Computed values

Calculations on monoclinic CdHgSe2Te4Zn4 [C2] with GLLB-SC yield an effective mass of electrons of 0.07 mₑ.

Calculations on tetragonal Ba4C2CuLiO10 [I-42m] (-0.75% uniaxial strain along [100]) with HSE06 yield a cell volume per atom of 14.1 Å³ per atom.

With PBEsol, we obtain for orthorhombic LaN [Fddd] (on the lattice of LaO) a mean nearest-neighbour (NN) spacing of 2.315 Å and a mean bond length between the N site and its 4 nearest neighbours of 2.345 Å.

With r2SCAN, we obtain for rhombohedral Be3S3TeZn [R3m] (remark: without LO-TO splitting) a maximum zone-center phonon frequency (no LO-TO splitting) of 609 1/cm.

With OFR2, we obtain for tetragonal GeTiV [I4/mmm] (+0.5% uniaxial strain along [100]) a mean density of states in a window of roughly ±0.2 eV centred on EF of 0.553 states/eV per atom.

With PET-OMat-S (machine-learned potential), we obtain for trigonal CGeSi [P3m1] (at 12 GPa) a cell volume per atom of 13.0 Å³ per atom.

Calculations on tetragonal AlLaLi2O4 [I-42m] (+0.8% biaxial strain in the (110) plane) with r2SCAN+D3(BJ) yield a calculated bandgap energy of 5.34 eV.

With HSE06, we obtain for rhombohedral Al5GaN5Sb [R3] a calculated bandgap energy of 1.81 eV.

With r2SCAN, we obtain for orthorhombic CdMg2O8Pt2Zn [Imm2] (+0.5% uniaxial strain along [010]) a lowest zone-centre optic mode frequency (negative when imaginary) of 113.8 1/cm, a ⟨ε∞⟩ of 4.950 and a directionally averaged long-wavelength refractive index of 2.225.

With HSE06, we obtain for Mg3Zn2Sn [P4/mmm] a bulk modulus B of 48 GPa.

Calculations on monoclinic As3Sc6Se2Te [C2/m] with PET-MAD-S 1.6 (machine-learned potential) yield a bulk modulus B of 77 GPa.

Calculations on tetragonal Pt2RhSc [P4/mmm] (+2% uniaxial strain along [100], other dimensions held) with HSE06 yield a lowest zone-centre optic mode frequency (negative when imaginary) of 116.0 1/cm.